When MnFeCo3Ni3 (P4mm) is calculated with PET-OMat-S (machine-learned potential), the formation energy is -0.04 eV per atom.

When FePtNi2 (Cmmm) is calculated with GGA-PBEsol, the formation energy is -0.08 eV per atom.